{"formula": "Sc₄InAl₂N₇", "sg": "R3m", "xc": "GGA-PBEsol", "heat of formation [eV per atom]": -1.5}
{"formula": "LiPdGa₂", "sg": "Fm3̄m", "xc": "r²SCAN", "remark": "doubtful: two programs disagree under PBEsol", "λe-ph": 0.479}
{"formula": "ZnMoO₄", "sg": "P2₁/c", "case": "-0.5% biaxial strain in the (001) plane", "xc": "LDA", "calculated band gap Eg [eV]": 4.2, "measured": "unstrained ZnMoO4 (wolframite, P2/c): band gap = 3.22 eV"}
{"formula": "CdZnGaAl2", "sg": "I4mm", "xc": "GGA-PBEsol", "heat of formation [eV per atom]": 0.1}